Computed values

Within r2SCAN+rVV10, GaMe adsorbed on bare Cu(111) (coverage 1.14 × 10¹⁴ cm⁻², molecular state) is found to have a deformation energy of the surface of 0.01 eV, an E(adsorbate in adsorbed geometry) − E(relaxed free adsorbate) of 0.05 eV, an interaction energy between the deformed adsorbate and the deformed surface of -2.86 eV, a change in nonlocal dispersion energy on adsorption of -0.26 eV, a change in zero-point vibrational energy on adsorption of 0.07 eV and a maximum adsorbate vibrational wavenumber (harmonic approximation) of 3123 cm-1.
Within r2SCAN+rVV10, NH3 on the AlN(0001) surface with three F atoms per four top-layer Al (coverage 1.00 × 10¹⁴ cm⁻², molecular state) (remark: the slab has an unscreened polarization field; a bond of the surface opens) is found to have a deformation energy of the surface of 0.69 eV, an E(adsorbate in adsorbed geometry) − E(relaxed free adsorbate) of 0.02 eV, an interaction energy between the deformed adsorbate and the deformed surface of -3.52 eV, a change in nonlocal dispersion energy on adsorption of -0.11 eV, a change in zero-point vibrational energy on adsorption of 0.15 eV and a maximum adsorbate vibrational wavenumber (harmonic approximation) of 3469 cm-1.
Si(OEt)4 adsorbed on dried amorphous SiO2, with strained, exposed Si and 1.4 free OH per nm² (coverage 0.69 × 10¹⁴ cm⁻², molecular state) was studied in r2SCAN+rVV10 (remark: one small patch, and a learned potential made the glass; the surface is metastable, as it has a lower form; at best metastable, as a reacted form is lower in r2SCAN+rVV10), where its deformation energy of the surface equals 1.04 eV, its E(adsorbate in adsorbed geometry) − E(relaxed free adsorbate) equals 0.34 eV, its interaction energy between the deformed adsorbate and the deformed surface equals -3.30 eV and its change in nonlocal dispersion energy on adsorption equals -0.64 eV.
Within r2SCAN+rVV10, Hf(NEtMe)4 adsorbed on Si(111), with one H on each top Si atom (coverage 0.65 × 10¹⁴ cm⁻², molecular state) is found to have a deformation energy of the surface of 0.01 eV, an E(adsorbate in adsorbed geometry) − E(relaxed free adsorbate) of 0.06 eV, an interaction energy between the deformed adsorbate and the deformed surface of -0.67 eV and a change in nonlocal dispersion energy on adsorption of -0.57 eV.
Within r2SCAN+rVV10, acetic acid adsorbed on hydroxylated monoclinic HfO2(-111), with 2.3 terminal OH and 2.3 bridging OH per nm² (coverage 0.76 × 10¹⁴ cm⁻², molecular state) (remark: at best metastable, as a reacted form is lower in r2SCAN+rVV10) is found to have a deformation energy of the surface of 0.48 eV, an E(adsorbate in adsorbed geometry) − E(relaxed free adsorbate) of 0.48 eV, an interaction energy between the deformed adsorbate and the deformed surface of -2.64 eV and a change in nonlocal dispersion energy on adsorption of -0.29 eV.
SiCl4 adsorbed on fluorinated α-Al2O3(1-102), with 8.2 terminal F and 8.2 bridging F per nm² (coverage 0.82 per nm², intact) was studied in r2SCAN+rVV10 (remark: the surface is metastable, as it has a lower form; at best metastable, as a reacted form is lower in r2SCAN+rVV10), where its deformation energy of the surface equals 0.34 eV, its E(adsorbate in adsorbed geometry) − E(relaxed free adsorbate) equals 0.27 eV, its interaction energy between the deformed adsorbate and the deformed surface equals -1.94 eV, its change in nonlocal dispersion energy on adsorption equals -0.44 eV, its change in zero-point vibrational energy on adsorption equals 0.03 eV and its maximum adsorbate vibrational wavenumber (harmonic approximation) equals 675 cm-1.
Within r2SCAN+rVV10, trimethyl(pyrrolidino)silane adsorbed on Ru(0001), with a full layer of H in fcc hollows (coverage 0.99 × 10¹⁴ cm⁻², molecular state) is found to have a deformation energy of the surface of 0.00 eV, an E(adsorbate in adsorbed geometry) − E(relaxed free adsorbate) of 0.04 eV, an interaction energy between the deformed adsorbate and the deformed surface of -0.82 eV and a change in nonlocal dispersion energy on adsorption of -0.64 eV.
Within r2SCAN+rVV10, CoCp2 adsorbed on β-Si3N4(0001) with 6.0 NH2 and 6.0 NH per nm² (coverage 0.67 × 10¹⁴ cm⁻², molecular state) is found to have a deformation energy of the surface of 0.01 eV, an E(adsorbate in adsorbed geometry) − E(relaxed free adsorbate) of 0.00 eV, an interaction energy between the deformed adsorbate and the deformed surface of -0.54 eV and a change in nonlocal dispersion energy on adsorption of -0.38 eV.
Within r2SCAN+rVV10, N/monolayer MoS2 (freestanding) (coverage of 0.72 nm⁻²) is found to have a deformation energy of the surface of 0.05 eV, an interaction energy between the deformed adsorbate and the deformed surface of -1.17 eV, a change in nonlocal dispersion energy on adsorption of -0.09 eV, a change in zero-point vibrational energy on adsorption of 0.07 eV and a maximum adsorbate vibrational wavenumber (harmonic approximation) of 995 cm-1.